DFT results

Calculations on the reaction AlH(CH3)2* → AlH(CH3)* + CH3* on Al-terminated RuAl(100) precovered with 14.9 Al per nm² (1.07 nm² cell) with rev-vdW-DF2 (remark: the barrier may be too high, as the path starts above the reactants' lowest state; the layer is metastable; further bonds break past the saddle) yield a breaking Al-C bond distance at the TS of 2.71 Å, a rigid-slab imaginary frequency at the first-order saddle point, given as a positive number of 93 1/cm, a net Bader charge of the adsorbate at the transition state of -1.17 e and a zero-point vibrational energy correction to the forward reaction barrier of -0.01 eV.

Calculations on Al(C₂H₅)(CH₃O)* → Al(CH₃O)* + C₂H₅* on aluminum-terminated D0₂₃-phase ZrAl₃(110) with rev-vdW-DF2 yield a breaking Al-C bond distance at the TS of 2.52 Å, a rigid-slab imaginary frequency at the first-order saddle point, given as a positive number of 67 1/cm, a net Bader charge of the adsorbate at the transition state of -1.12 e and a zero-point vibrational energy correction to the forward reaction barrier of -0.04 eV.

With rev-vdW-DF2, we obtain for the reaction Al(Cp)* → Al* + (Cp)* on Al-terminated Ni2Al3(10-11) a breaking Al-C bond distance at the TS of 2.46 Å, a rigid-slab imaginary frequency at the first-order saddle point, given as a positive number of 60 1/cm, a net Bader charge of the adsorbate at the transition state of -0.55 e and a zero-point vibrational energy correction to the forward reaction barrier of -0.06 eV.

Calculations on the reaction Al(C2H5)3* → Al(C2H5)2* + C2H5* on Al-terminated θ-CuAl2(001) precovered with 2.2 Me-amd per nm² (1.83 nm² cell, Me-amd: N,N'-dimethylacetamidinate) with rev-vdW-DF2 (remark: the layer has a lower arrangement that the search missed; the barrier may be too high, as the path starts above the reactants' lowest state; the saddle has no imaginary mode on a rigid slab; the layer rearranges into a higher form than its reference, and a lower one may exist) yield a breaking Al-C bond distance at the TS of 2.66 Å, a net Bader charge of the adsorbate at the transition state of -0.50 e and a zero-point vibrational energy correction to the forward reaction barrier of 0.03 eV.